Calculated properties

La3Ag2N (lanthanum silver nitride) (space group Cmmm) was studied in r²SCAN, where its g(EF) equals 0.61 per eV per atom.